Simulation summary

Q: What does PET-MAD-S 1.6 (machine-learned potential) give for Ag$_{2}$Zn$_{3}$ (space group P$\bar{3}$m1, no. 164)?
A: The Hill shear modulus is 20.34 GPa, the VRH Young's modulus is 56.24 GPa, the elastic stiffness c11 is 105.7 GPa, the elastic stiffness c12 is 68.61 GPa, the elastic stiffness c13 is 51.07 GPa and the elastic stiffness c33 is 174.7 GPa.

Q: What does TM give for Hg$_{4}$SnSe$_{3}$Te$_{2}$ (space group R3m, no. 160) (remark: doubtful)?
A: The D(E) averaged from about 0.2 eV below to about 0.2 eV above E$_{F}$ is 0.326 states/eV per atom.

Task: estimate the PBEsol result for Zr$_{2}$AuAg (space group P4mm, no. 99).
Answer: bulk modulus B$_{0}$ 133 GPa

Task: estimate the r2SCAN result for TaZnAg (space group P4/nmm, no. 129).
Answer: c-axis resistivity scaling figure of merit (ρ$_{0λ}$) 21.99 10⁻¹⁶ Ω m²

Task: estimate the PBEsol result for AgCu$_{5}$ (space group P4/mmm, no. 123) (-1.5% axial strain in the [110] direction).
Answer: calculated E$_{gap}$ 0.0 eV

Task: estimate the SG4 result for Li$_{2}$MgCdBiSb (space group Pmm2, no. 25).
Answer: volume 25 A^3/atom

Q: What does LDA (VWN) give for ScYAlN$_{3}$ (space group P$\bar{3}$m1, no. 164) (with the lattice vectors of ScInAlN$_{3}$)?
A: The D(E) averaged from about 0.4 eV below to about 0.4 eV above E$_{F}$ is 0.028 states/eV per atom.

Task: estimate the LDA result for RhPtNiAl3 (space group P3m1).
Answer: calculated E$_{gap}$ 0.0 eV